According to HSE06+D3, Sr2SCl2 (space group R-3m) has a cell volume per atom of 28.6 Å3/atom.